tetragonal W4FeIr5 (space group P4/mmm) by r²SCAN -> mean atomic volume 15 Å3/atom